First-principles data

Q: What does rVV10 give for an In$_{Si}$ center in akimotoite (MgSiO$_{3}$) in R-3 (substituted fraction x = 1/8)?
A: The net spin moment of the cell is 0.999 μB and the largest spin moment on one atom is 0.086 μB.

Q: What does rVV10 give for an Ag$_{Mo}$ center in 2H-MoTe$_{2}$ (substituted fraction x = 1/8) (remark: doubtful: the moment doesn't fit the electron count, so bands are partly filled on this k-mesh)?
A: The net spin moment of the cell is 0.778 μB and the largest spin moment on one atom is 0.603 μB.

Task: estimate the r2SCAN meta-GGA result for a V$_{As}$ (q = 0) center (site 1 of 3) in Al$_{5}$GaPAs$_{5}$ in R3 (24 atoms per supercell) (remark: doubtful).
Answer: net spin moment of the cell 1.001 μB

Task: estimate the TASK result for a neutral Rb vacancy (12-fold site) in Rb3CrH6 in Fm-3m (40-atom cell).
Answer: net spin moment of the cell 11 μB and largest spin moment on one atom 2.798 μB